First-principles data

We ran scalar-relativistic r2SCAN on a pair of neutral Ge and Bi atoms in vacuum (lowest-energy spin-unrestricted solution found) and found that its ⟨S**2⟩ at r = 1.4 Å is 0.76, its ⟨S**2⟩ at r = 1.5 Å is 0.76, its ⟨S**2⟩ at r = 1.6 Å is 0.76, its ⟨S**2⟩ at r = 1.8 Å is 0.76, its ⟨S**2⟩ at r = 2 Å is 0.76 and its ⟨S**2⟩ at r = 2.2 Å is 0.76.
When an isolated pair of neutral Al and Hf atoms (lowest electronic state found, spin-unrestricted) is calculated with scalar-relativistic r2SCAN, the ⟨S**2⟩ at r = 0.25 Å is 3.78, the ⟨S**2⟩ at r = 0.3 Å is 0.77, the ⟨S**2⟩ at r = 0.35 Å is 3.75, the ⟨S**2⟩ at r = 0.4 Å is 3.76, the ⟨S**2⟩ at r = 0.45 Å is 3.76 and the ⟨S**2⟩ at r = 0.5 Å is 3.76.
We ran scalar-relativistic r2SCAN on a pair of neutral Cr and Y atoms in vacuum (lowest-energy spin-unrestricted solution found) and found that its ⟨S**2⟩ at r = 0.25 Å is 0.76, its ⟨S**2⟩ at r = 0.3 Å is 3.76, its ⟨S**2⟩ at r = 0.35 Å is 8.75, its ⟨S**2⟩ at r = 0.4 Å is 8.75, its ⟨S**2⟩ at r = 0.45 Å is 8.75 and its ⟨S**2⟩ at r = 0.5 Å is 0.76.
When a pair of neutral Co and Tc atoms in vacuum (lowest-energy spin-unrestricted solution found) is calculated with scalar-relativistic r2SCAN, the ⟨S**2⟩ at r = 1.2 Å is 0.59, the ⟨S**2⟩ at r = 1.3 Å is 0.50, the ⟨S**2⟩ at r = 1.4 Å is 0.48, the ⟨S**2⟩ at r = 1.5 Å is 6.02, the ⟨S**2⟩ at r = 1.6 Å is 6.03 and the ⟨S**2⟩ at r = 1.8 Å is 6.10.